formula, symmetry, case, functional, remark, result
Fe2Pd5Ni2Si, P4/mmm, -, DFT-LDA, -, DOS within ~0.2 eV of EF 1.109 states/eV per atom; electron spin polarization in an energy window around EF -61.79 %; maximum site-projected spin moment 2.746 μB
LaErNi4Ga2, P-6m2, -, r2SCAN meta-GGA, -, calculated VBM–CBM gap 0.0 eV
Li2SiWO6, R-3, "R-3 configuration, 0% heteroatomic pairs", DFT (PBEsol), -, formation energy from the elements -2.2 eV per atom
SrHg2InBi, C2/m, -1% biaxial strain in the (010) plane, BEEF-vdW, doubtful, DOS within ~0.2 eV of EF 0.255 states/eV per atom
U2N2Se, P-3m1, -, HSE03, -, magnetic moment 0.8 μB per atom
CrCo4Ga3, P4/mmm, P = 12 GPa, r2SCAN meta-GGA, -, atomic volume 11 A^3/atom
InAl5As3P3, P3m1, "-2.25% [11-20] uniaxial strain, lateral dimensions fixed", r2SCAN meta-GGA, -, direction-averaged hole mass mh (harmonic mean) 0.321 m0; E(ε) − E(0) 5.420 meV/atom; uniaxial stress (tension positive) -3.475 GPa
Sb4TeSe3Cl4, P3m1, -0.8% biaxial strain in the (0001) plane, HSE06+D3, -, ε⊥ (normal to the (0001) plane) 0.599 %